Computed values

Si, zinc on a lattice site next to a fluorine interstitial defect, in its lowest form at each charge by DFT-HSE06 => charge-state -1 relaxation volume, Fermi level pinned to the valence band edge 15.7 Å3, V_rel (q = -1, E_F = CBM) 18.6 Å3, minimum dE_f/dε over defect orientations for biaxial tensile strain in the (001) plane, q = -1, E_F at the VBM -125 meV/%, biaxial strain coefficient of the defect formation energy ((001) plane, tensile positive), highest value over all orientations, charge state -1, Fermi energy at the valence-band edge -117 meV/%, dE_f/dε for uniaxial stress ∥ [110] (ε > 0 in tension, q = -1, E_F = E_VBM, min. over orientations) -94 meV/%, max. dE_f/dε over orientations (uniaxial stress ∥ [110], tensile ε > 0, q = -1, E_F = E_VBM) -23 meV/%
cubic BAs, manganese on the boron site, in its lowest form at each charge by DFT-r2SCAN (remark: not checked against measurements) => charge-state +1 relaxation volume, Fermi level pinned to the valence band edge 15.5 Å3, V_rel (q = +1, E_F = CBM) 14.4 Å3, minimum dE_f/dε over defect orientations for biaxial tensile strain in the (001) plane, q = +1, E_F at the VBM -255 meV/%, biaxial strain coefficient of the defect formation energy ((001) plane, tensile positive), highest value over all orientations, charge state +1, Fermi energy at the valence-band edge -187 meV/%, dE_f/dε for uniaxial stress ∥ [110] (ε > 0 in tension, q = +1, E_F = E_VBM, min. over orientations) -178 meV/%, max. dE_f/dε over orientations (uniaxial stress ∥ [110], tensile ε > 0, q = +1, E_F = E_VBM) -72 meV/%
4H-SiC, carbon-on-silicon antisite next to nitrogen on the carbon site, in its lowest form at each charge by DD-r2SCAN (remark: not checked against measurements) => charge-state -1 relaxation volume, Fermi level pinned to the valence band edge -7.0 Å3, V_rel (q = -1, E_F = CBM) -7.4 Å3, rate of change of the formation energy with equibiaxial tensile strain in (001), charge -1, Fermi level at the top of the valence band 140 meV/%, dE_f/dε for uniaxial stress ∥ [100] (ε > 0 in tension, q = -1, E_F = E_VBM, min. over orientations) -8 meV/%, max. dE_f/dε over orientations (uniaxial stress ∥ [100], tensile ε > 0, q = -1, E_F = E_VBM) 183 meV/%
m-ZrO2, magnesium on the zirconium site next to titanium on the zirconium site, in its lowest form at each charge by DD-r2SCAN (remark: the pair may not be bound; not checked against measurements) => charge-state -3 relaxation volume, Fermi level pinned to the valence band edge 2.0 Å3, V_rel (q = -3, E_F = CBM) 1.1 Å3
cubic BN, beryllium on the boron site next to oxygen on the nitrogen site, in its lowest form at each charge by DD-r2SCAN (remark: not checked against measurements) => defect relaxation volume for q = 0 2.2 Å3, dE_f/dε for biaxial strain in the (001) plane, tension positive, q = 0 -89 meV/%, strain sensitivity of the defect formation energy under [110] uniaxial tensile stress, signed minimum over orientations (q = 0) -51 meV/%, strain derivative of the defect formation energy for uniaxial stress along [110] (tensile strain positive), charge state 0, maximum over defect orientations -40 meV/%
cassiterite (SnO2), indium on the tin site next to nitrogen on the oxygen site, in its lowest form at each charge by DD-r2SCAN (remark: the pair may not be bound; not checked against measurements) => charge-state -1 relaxation volume, Fermi level pinned to the valence band edge 7.7 Å3, V_rel (q = -1, E_F = CBM) -0.9 Å3
monoclinic HfO2, strontium on the hafnium site next to a fluorine interstitial defect, in its lowest form at each charge by DFT-HSE06 (remark: not checked against measurements) => charge-state -3 relaxation volume, Fermi level pinned to the valence band edge 17.0 Å3, V_rel (q = -3, E_F = CBM) 16.9 Å3, rate of change of the formation energy with equibiaxial tensile strain in (001), charge -3, Fermi level at the top of the valence band -306 meV/%, first derivative of the defect formation energy with respect to tensile strain, [100] uniaxial stress, q = -3, Fermi level pinned at the top of the valence band -161 meV/%
Ti3SiC2 (P63/mmc, no. 194), oxygen interstitial defect, another low site, O next to 3 Si and 2 Ti, 1.77 Å from the nearest ideal Si site by DFT-r2SCAN (remark: rough, from a coarse k-mesh) => relaxation volume 4.5 Å3
diamond-cubic Ge (Fd-3m), Bi on Ge's site next to interstitial H, in its lowest form at each charge by DFT-r2SCAN => defect relaxation volume for q = 0 19.8 Å3, dE_f/dε for biaxial strain in the (001) plane, tension positive, q = 0 -115 meV/%, strain sensitivity of the defect formation energy under [110] uniaxial tensile stress, signed minimum over orientations (q = 0) -66 meV/%, strain derivative of the defect formation energy for uniaxial stress along [110] (tensile strain positive), charge state 0, maximum over defect orientations -47 meV/%
theta-Al2O3, magnesium on the aluminum site next to magnesium on the aluminum site, in its lowest form at each charge by HSEsol (remark: not checked against measurements) => defect relaxation volume for q = 0 11.6 Å3
GaP, sulfur on the phosphorus site next to a gallium monovacancy, in its lowest form at each charge by DD-r2SCAN (remark: the spin is unsure; not checked against measurements) => defect relaxation volume for q = 0 -7.6 Å3, dE_f/dε for biaxial strain in the (001) plane, tension positive, q = 0 49 meV/%, strain sensitivity of the defect formation energy under [110] uniaxial tensile stress, signed minimum over orientations (q = 0) -3 meV/%, strain derivative of the defect formation energy for uniaxial stress along [110] (tensile strain positive), charge state 0, maximum over defect orientations 52 meV/%
GaAs, carbon on the arsenic site next to a gallium-on-arsenic antisite, in its lowest form at each charge by DFT-HSE06 (remark: the spin is unsure) => charge-state +1 relaxation volume, Fermi level pinned to the valence band edge -14.4 Å3, V_rel (q = +1, E_F = CBM) 4.4 Å3, minimum dE_f/dε over defect orientations for biaxial tensile strain in the (001) plane, q = +1, E_F at the VBM 44 meV/%, biaxial strain coefficient of the defect formation energy ((001) plane, tensile positive), highest value over all orientations, charge state +1, Fermi energy at the valence-band edge 90 meV/%, dE_f/dε for uniaxial stress ∥ [110] (ε > 0 in tension, q = +1, E_F = E_VBM, min. over orientations) -22 meV/%, max. dE_f/dε over orientations (uniaxial stress ∥ [110], tensile ε > 0, q = +1, E_F = E_VBM) 65 meV/%